Simulation summary

LaTe2 (space group Pmmn), on the lattice of LaSe2; mBEEF; calculated band gap 0.00 eV
Mg6GeO8 (space group Fm-3m), -4.5% biaxial strain in the (001) plane, other dimensions held; GGA-PBEsol; energy relative to the unstrained cell 52.20 meV/atom; mean in-plane stress, positive in tension -20.83 GPa
tetragonal aluminium phosphide (space group P4_2/mnm, no. 136); AFQMC; cohesive energy 4.237 eV/atom; vs experiment: AlP (F-43m): cohesive energy = 4.26 eV per atom (bulk 3D crystal)
tetragonal NaSr2AsO (space group P4/mmm, no. 123); GGA-PBEsol; formation energy -1.61 eV per atom
tetragonal Cu8SnSi (space group P4/m, no. 83); LDA (remark: doubtful: it includes the strain energy of another functional's geometry); energy of mixing from Cu4Si and Cu4Sn in the I4/m structure 5.643 meV/atom
tetragonal Sc3HfCu2 (space group P4/mmm, no. 123); PET-OMat-S (machine-learned potential); shear modulus (Hill average) 38.10 GPa; Young's modulus (Hill average) 99.00 GPa; elastic constant C11 123.4 GPa; elastic constant C12 59.45 GPa; elastic constant C13 65.86 GPa; elastic constant C33 111.0 GPa
orthorhombic B4PAsSb2 (space group Pmm2, no. 25); PET-OMat-S (machine-learned potential); elastic Debye temperature 560.9 K
tetragonal La2Ru2GeSi (space group P4mm, no. 99), at 6 GPa; MS-PBEl; density of states within about 0.2 eV of the Fermi level 0.738 states/eV per atom
rhombohedral Cd3Hg2SeTe4 (space group R3m, no. 160); Stillinger-Weber (force field); volume 32.5 Å³ per atom
trigonal ZrAs2O6F2 (space group P-3m1, no. 164), at 8 GPa; HSE06+D3; lowest optical phonon at the zone centre (negative if imaginary) 70.98 cm⁻¹
rhombohedral MgZn3Se4 (space group R3m, no. 160); r²SCAN+D3(BJ); volume 23.2 Å³ per atom
tetragonal Ta8SiGe3 (space group P422, no. 89); HSE; elastic constant C33 306.9 GPa; elastic constant C44 138.6 GPa; Poisson's ratio (Hill average) 0.288; longitudinal speed of sound in a polycrystal 5.102 km/s; transverse speed of sound in a polycrystal 2.783 km/s; elastic Debye temperature 362.8 K
monoclinic Sc2Cu2S2TeSe (space group Cm, no. 8); GGA-PBEsol (remark: without LO-TO splitting); highest zone-center phonon 311 cm⁻¹
monoclinic NiPd5Ag2 (space group P2/m, no. 10); PET-OMat-S (machine-learned potential); shear modulus (Hill average) 47.30 GPa; Young's modulus (Hill average) 127.9 GPa; Poisson's ratio (Hill average) 0.352; longitudinal speed of sound in a polycrystal 4.359 km/s; transverse speed of sound in a polycrystal 2.082 km/s; elastic Debye temperature 280.6 K
Ag3TiF7 (space group R3m); PET-MAD-S 1.6+D3(BJ) (machine-learned potential); formation energy -2.30 eV per atom
orthorhombic Hg3SSe2 (space group Imm2, no. 44), on the lattice of Cd3SSe2; LDA; calculated band gap 0.00 eV